{"compound": "Mg diffusion along the coincidence interface of Cu(111) with O-terminated α-quartz SiO2(0001)", "system": "matched at 4:1 surface cells, rotated by 0°, SiO2 strained by 2.8% and 2.8%", "method": "RPBE", "remark": "the same calculation in r2SCAN missed its lab check; an idealized interface", "activation energy for migration of the Mg–vacancy pair on Cu sites along [-101] [eV]": 2.28, "activation energy for migration of the Mg–vacancy pair on Cu sites along [1-21] [eV]": 2.28, "Mg interstitial/interstitialcy migration energy, [-101] direction [eV]": 1.00}
{"compound": "Mg diffusion along the Σ13 (320)[001] symmetric tilt grain boundary in fcc Cu", "method": "DFT (PBEsol)", "remark": "the same calculation in r2SCAN missed its lab check", "activation energy for migration of the Mg–vacancy pair on Cu sites along [001] [eV]": 1.30, "activation energy for migration of the Mg–vacancy pair on Cu sites along [2-30] [eV]": 1.65, "Mg interstitial/interstitialcy migration energy, [001] direction [eV]": 1.38, "Mg interstitial/interstitialcy migration energy, [2-30] direction [eV]": 2.11}
{"compound": "Mg diffusion along the coincidence interface of Cu(111) with N-terminated TiN(111)", "system": "matched at 4:3 surface cells, rotated by 30°, TiN strained by -2.4% and -2.4%", "method": "r2SCAN meta-GGA", "remark": "this method missed its lab check; an idealized interface", "activation energy for migration of the Mg–vacancy pair on Cu sites along [-101] [eV]": 0.78, "activation energy for migration of the Mg–vacancy pair on Cu sites along [1-21] [eV]": 0.78}